DFT results

Formula	Space group	Theory	Volume-normalized absorption cross section of a small nanosphere in water (400–700 nm) [μm²/μm³]	Volume-normalized absorption cross section of a small nanosphere in water (700–1350 nm) [μm²/μm³]
Mn (elemental manganese)	P4_132, no. 213	r2SCAN meta-GGA	14	4.4
Y4Mg3Ru	P4/mmm, no. 123	r2SCAN meta-GGA	20	7.2
BaAu6Sb2	P4/mmm, no. 123	r2SCAN meta-GGA	17	6.4
ScRuIrGa	F-43m, no. 216	r2SCAN meta-GGA	13	8.5